Computed values

sinoite (Si2N2O), vacancy on the O sublattice, charge +1, spin 1/2, about Cs symmetry, nucleus: O with 2 Si at 1.62 to 1.63 Å, 4.13 Å from the atom with the most spin, mean of 2 alike | r²SCAN on HSE06 geometries (remark: this charge is never the stable one; in a test radical the isotropic part was over 25% off the all-electron value) | isotropic ¹⁷O hyperfine coupling a -1.75 MHz | axial ¹⁷O hyperfine coupling b (A∥ = a + 2b) -0.62 MHz
monoclinic HfO2, Ru on the Hf site, charge 0, spin 1, about C1 symmetry, nucleus: O with 1 Ru at 2.11 Å and 3 Hf at 2.15 to 2.27 Å, 2.11 Å from the atom with the most spin | r²SCAN on HSE06 geometries (remark: in a test radical the isotropic part was over 25% off the all-electron value) | isotropic ¹⁷O hyperfine coupling a -8.61 MHz | axial ¹⁷O hyperfine coupling b (A∥ = a + 2b) 2.54 MHz
ZnO, Mn on the Zn site, charge +2, spin 3/2, about Cs symmetry, nucleus: O with 1 Mn at 1.77 Å and 3 Zn at 2.13 to 2.14 Å, 1.77 Å from the atom with the most spin | DD-PBE0 on HSE06 geometries | isotropic ¹⁷O hyperfine coupling a -1.94 MHz | axial ¹⁷O hyperfine coupling b (A∥ = a + 2b) 7.22 MHz | quadrupole coupling eQVzz/h of ¹⁷O -4.99 MHz | net spin on the atom (in its Voronoi cell) -0.003 electrons
c-In2O3, complex of an O interstitial and an O interstitial, charge +1, spin 1/2, about C1 symmetry, nucleus: O with 1 O at 1.46 Å and 2 In at 2.08 to 2.24 Å, part of the defect, 2.64 Å from the atom with the most spin | DD-PBE0 on HSE06 geometries | isotropic ¹⁷O hyperfine coupling a -0.18 MHz | axial ¹⁷O hyperfine coupling b (A∥ = a + 2b) -5.09 MHz | quadrupole coupling eQVzz/h of ¹⁷O -19.9 MHz | net spin on the atom (in its Voronoi cell) 0.023 electrons